Simulation summary

Si(100)-(2×1):OH,H (one pair per dimer, OH confined to one side of the dimer row), reaction O-[C3H9Si]* + Hf(NMe2)4 → O-Hf(NMe2)3* + [C3H9Si]NMe2 (Hf(NMe2)4 = tetrakis(dimethylamido)hafnium) at a full inhibitor layer of (dimethylamino)trimethylsilane (bound by SiMe3(NMe2) + H* → SiC3H9* + C2H7N; 3.4 per nm²), less one molecule per cell,, slab cell with a surface area of 1.18 nm² by rev-vdW-DF2//r2SCAN+rVV10 (remark: not checked against measurements) -> energy of the adsorbed products relative to the separated reactants 0.51 eV
amorphous HfO2 with 6.7 OH per 100 Å² of surface, reaction O-H* + LaCp3 → O-La(C5H5)2* + CpH (LaCp3 = tris(cyclopentadienyl)lanthanum) at a full inhibitor layer of (dimethylamino)trimethylsilane (bound by SiMe3(NMe2) + H* → SiC3H9* + C2H7N; 2.5 per nm²), lateral cell area 1.19 nm², under 10 Pa of gas by transition-state theory on r2SCAN+rVV10 (remark: not checked against measurements; one patch of a glass that a learned potential made; with estimated vibrations) -> base-10 logarithm of the per-site net rate in s⁻¹ at 150 °C, assuming no competing reactions -13.7, base-10 logarithm of the per-site net rate in s⁻¹ at 250 °C, assuming no competing reactions -11.5, base-10 logarithm of the per-site net rate in s⁻¹ at 350 °C, assuming no competing reactions -10.0
NH2/NH-terminated amorphous Si3N4 (4.3 NH2/nm², 4.3 NH/nm²), reaction N-H* + Ru(EtCp)2 → N-Ru(EtCp)* + EtCpH (Ru(EtCp)2 = bis(ethylcyclopentadienyl)ruthenium) at a full inhibitor layer of 1,2-ethanedithiol (bound by ethanedithiol + NH2* → C2H5S2* + NH3; 3.4 per nm²), lateral cell area 1.16 nm², under 10 Pa of gas by transition-state theory on HSE06-D3(BJ)//r2SCAN+rVV10 (remark: not checked against measurements; an unconfirmed saddle; crowded by its periodic images; its edge-sharing tetrahedra may be unusually reactive; one patch of a glass that a learned potential made; the reference layer relaxed to a lower form; the separated products may be too high; the slab has a lower form; with estimated vibrations) -> base-10 logarithm of the per-site net rate in s⁻¹ at 150 °C, assuming no competing reactions -35.5, base-10 logarithm of the per-site net rate in s⁻¹ at 250 °C, assuming no competing reactions -29.0, base-10 logarithm of the per-site net rate in s⁻¹ at 350 °C, assuming no competing reactions -24.5
bare C54-TiSi2(001) slab, reaction C5H4N* + H2O → pyridine + OH* at a full inhibitor layer of pyridine (bound by pyridine → C5H4N* + H*; 3.8 per nm²), slab cell with a surface area of 1.57 nm² by r2SCAN+rVV10 (remark: this method missed its lab check on layers' densities and losses; the slab has a lower form) -> activation barrier relative to the adsorbed state 0.83 eV, energy of the transition state with respect to the separated reactants 0.39 eV